Crystal & Space group & System & Functional & Typical spacing from one palladium atom to the closest other palladium atom [Å] & Typical d_NN(Pd→Ir) [Å] & Typical spacing from one iridium atom to the closest other iridium atom [Å] \\
\hline
cubic iridium & Fm-3m & randomly distributed Pd_Ir substitutional defects, 12.0 per 100 lattice sites & PBEsol & 2.72 & 2.71 & 2.68 \\